DFT results

Formula & Space group & Case & Functional & Result & experiment \\
\hline
rhombohedral Ti2WZrC4 & R-3m, rhombohedral & +3% (0001) biaxial strain & GGA-PBEsol & lattice parameter along the a axis 3.203 Å; c lattice constant 29.95 Å; density ρ 7.839 g/cm3; average distance from each atom to its closest neighbor 2.218 Å; shortest Ti–neighbor distance in the first coordination shell 2.208 Å; distance from titanium to the furthest atom in its first coordination sphere 2.214 Å & - \\
cubic ZnO & F-43m, cubic & -1% (111) biaxial strain & GGA-PBE & lattice parameter along the a axis 4.601 Å; density ρ 5.551 g/cm3; average distance from each atom to its closest neighbor 1.992 Å; shortest O–neighbor distance in the first coordination shell 1.992 Å; distance from oxygen to the furthest atom in its first coordination sphere 1.994 Å; ε_⊥ (normal to the (111) plane) 0.825 % & unstrained ZnO (zinc-blende, F-43m): a = 4.47 Å; unstrained ZnO (zincite, P63mc): density = 5.68 g/cm³ (from specific gravity) \\
tetragonal Mn2K6O5 & P42/mnm, tetragonal & - & PBE+U & lattice parameter along the a axis 6.834 Å; c lattice constant 12.29 Å & - \\
monoclinic Hg2Cd2STe3 & Pm, monoclinic & -2.4% (100) biaxial strain & GGA-PBEsol & lattice parameter along the a axis 6.531 Å; lattice parameter b 4.388 Å; c lattice constant 8.803 Å; density ρ 6.852 g/cm3; average distance from each atom to its closest neighbor 2.666 Å; shortest Hg–neighbor distance in the first coordination shell 2.569 Å & - \\
trigonal ScGdO3 & P3m1, trigonal & - & GGA-PBEsol & lattice parameter along the a axis 3.553 Å; c lattice constant 5.690 Å; density ρ 6.678 g/cm3; average distance from each atom to its closest neighbor 2.159 Å & ScGdO3 (perovskite, Pnma): density = 6.638 g/cm³ (from unit-cell volume) \\
trigonal GaInAs2 & P3m1, trigonal & -1.6% (0001) biaxial strain & r²SCAN & lattice parameter along the a axis 4.084 Å; c lattice constant 13.83 Å; density ρ 5.559 g/cm3; average distance from each atom to its closest neighbor 2.505 Å; shortest In–neighbor distance in the first coordination shell 2.570 Å; distance from indium to the furthest atom in its first coordination sphere 2.642 Å & - \\
monoclinic Al2S3 & Cc, monoclinic & -3% (001) biaxial strain & GGA-PBEsol & lattice parameter along the a axis 10.82 Å; lattice parameter b 6.214 Å; c lattice constant 6.980 Å; density ρ 2.467 g/cm3; average distance from each atom to its closest neighbor 2.215 Å; shortest S–neighbor distance in the first coordination shell 2.171 Å & unstrained Al2S3 (γ, ordered-vacancy wurtzite type, trigonal): density = 2.36 g/cm³ \\
orthorhombic Si5C3Ge2 & Imm2, orthorhombic & +1% (001) biaxial strain & r²SCAN & lattice parameter along the a axis 3.359 Å; lattice parameter b 17.18 Å; c lattice constant 4.870 Å; density ρ 3.802 g/cm3; average distance from each atom to its closest neighbor 2.017 Å; shortest Ge–neighbor distance in the first coordination shell 2.292 Å & - \\